Simulation summary

At the r2SCAN meta-GGA level, a free-standing 2D crystal of 1T-SnSSe (5 layers) (remark: doubtful) shows an electron affinity of 5.07 eV.

At the PBE+rVV10L level, tungsten titanium oxide (WTiO4) in Cm shows a density of states within about 0.4 eV of the Fermi energy of 0.224 states/eV per atom.

According to r2SCAN meta-GGA, Ga3AsP2O12 in C2 (remark: doubtful) has a hole effective mass mh* harmonically averaged over directions of 3.558 mₑ.

According to r2SCAN meta-GGA, a (11-20) slab of ordered Ga0.5Al0.5As in P3m1 (10.0 Å film) has an ionization energy of 5.55 eV.

In the lab, Ga0.75Al0.25As (alloy, F-43m) shows a band gap of 1.81 eV (film, 300 K, direct, reflectivity). According to HSE06@PBE, the (010) surface of Ga3AlAs4 in Cm (8.1 Å film) has a theoretical Eg of 2.03 eV.

At the DFT (PBEsol) level, ordered In0.6Al0.4P0.4As0.6 in Cm shows a lowest ω_opt(Γ) (< 0 if imaginary) of 52.80 cm^-1.

According to revPBE, a (110) slab of SrCO3 in Pnma (11.2 Å film) has an ionization energy of 5.44 eV.

As measured, MgSiO3 (R-3) has a formation enthalpy of -3.0815 eV/atom (ilmenite, 298.15 K). According to r2SCAN+rVV10, akimotoite (MgSiO3) (remark: doubtful: it includes the strain energy of another functional's geometry) has a ΔHf of -3.06 eV atom⁻¹.

At the r2SCAN meta-GGA level, a (100) slab of AuGa intermetallic in Pnma (15.5 Å film) shows a vacuum work function of 4.46 eV.

According to PET-OMat-S (machine-learned potential), a (11-20) slab of NiAs-type CrSb (6.0 Å film) has a surface energy σ of 1.09 J m-2.

At the PW91 level, a (100) slab of ordered Ta0.5Nb0.5N in Amm2 (7.4 Å film) shows a vacuum work function of 4.27 eV.

As measured, Ag (Fm-3m) has a mean surface energy of 1.14 J/m² (crystal-vapor). At the PET-OMat-S (machine-learned potential) level, a (0001) slab of 4H hexagonal Ag (4.7 Å film) shows a surface energy σ of 0.70 J m-2.

According to DFT (PBEsol), ordered Mg0.5Zn0.5O in P-4m2 has a volume of 11.8 Å3/atom.

At the DFT (PBEsol) level, a (010) slab of Ga2Al3NP4 in Cm (3.7 Å film) shows an average distance from each atom to its closest neighbor of 2.104 Å, a film thickness (nucleus to nucleus) of 2.902 Å and a separation of the closest pair of atoms of 1.800 Å.

According to PBE+D3(BJ), Al4B4P5N3 in Imm2 has a ΔHf of -0.28 eV atom⁻¹.

According to PBE+D3(BJ), a (0001) slab of α-quartz GeO2 (5.8 Å film) has a surface energy σ of 1.75 J m-2.

At the PW91 level, Se_Pt× in SnPtS2Se2 in P3m1 (24-atom cell) shows a theoretical highest occupied to lowest unoccupied eigenvalue gap of 0.121 eV.

According to r2SCAN meta-GGA, the (110) surface of W4Mo in C2/m (4.2 Å film) has a vacuum work function of 4.44 eV.

At the r2SCAN meta-GGA level, a (11-20) slab of In2NAs in R3m (7.7 Å film) shows a theoretical Eg of 0.46 eV.

At the MACE-MPA-0+D3(BJ) (machine-learned potential) level, indium gallium phosphide (In5GaP6) in Pm shows a ΔHf of -0.20 eV atom⁻¹.

At the LAK level, V_C× (next to 2 Hf and 4 Zr) in ordered Hf0.5Zr0.5C in Pmmn (32-atom cell) shows a density of states within about 0.4 eV of the Fermi energy of 0.165 states/eV per atom.

At the DFT-LDA level, Sn_Ge in ordered Ge0.5Si0.5O2 in I4_1md (1 in 6) (remark: doubtful) shows a ΔE_sub of 1.21 eV.

At the DFT (PBE) level, PbSi2N4 in Cc shows an average bond length from Pb to its 4 closest atoms of 2.101 Å.

According to DFT (PBE), a (001) film of MgO (about 8 Å thick, with Te for the outermost O) has a density of states within about 0.2 eV of the Fermi energy of 0.295 states/eV per atom.

According to MACE-MPA-0+D3(BJ) (machine-learned potential), a (001) slab of lithium beryllium arsenide (LiBeAs) in P4/nmm (12.1 Å film) has a surface energy σ of 0.68 J m-2.

At the DFT (PBE) level, the (110) surface of ZrTiO4 in Pmc21 (3.6 Å film) shows an electron affinity of 3.72 eV.

When In2O3 (Ia-3) is measured, the electron mass is 0.3 m_e (density-of-states). At the SCAN level, indium oxide (In2O3) in Pbcn shows an effective mass of electrons of 0.17 mₑ.

At the r2SCAN+D3(BJ) level, a (11-20) slab of AgInSn intermetallic in P3m1 (5.2 Å film) (remark: doubtful) shows a vacuum work function of 4.28 eV.

According to DFT (PBEsol), Br substituting for Te (site 2 of 2) in TeSe in C2 (16.7% Br) has a lattice constant a of 13.11 Å, a b-axis lattice constant of 4.247 Å, a lattice parameter c of 7.207 Å, a doped-site bond distance d_avg, averaged over the 2 nearest neighbours of 3.032 Å and a ΔV/V (per-atom volumes) of 0.742 %.

According to HSEsol, substitutional vanadium on the Zr site (site 2 of 4) in zirconium platinum palladium silicide (Zr4PtPd3Si4) in Pm (1 in 8) (remark: doubtful: the moment doesn't fit the electron count, so bands are partly filled on this k-mesh) has a theoretical highest occupied to lowest unoccupied eigenvalue gap of 0.000 eV, a total magnetic moment per cell of 0.750 μB and a largest on-site spin moment of 1.830 μB.

According to HSE06@PBE, the (110) surface of GeCSi4 in P-1 (13.8 Å film) (remark: doubtful: the step to a band edge, which was taken from another method's bands, may not hold here) has a theoretical direct gap Eg,dir of 0.466 eV.

According to LDA (VWN), MoSTe in P6_3mc has a theoretical largest eigenvalue gap in the neighborhood of the Fermi level of 0.330 eV and a theoretical highest occupied to lowest unoccupied eigenvalue gap of 0.330 eV.